Nb2WCN2 in Pm was studied in r²SCAN, where its mean distance from the Nb site to its first shell of neighbours equals 2.140 Å. Within r²SCAN, Pb3Nb2SnO9 in Cm is found to have a mean distance from the Nb site to its first shell of neighbours of 1.986 Å.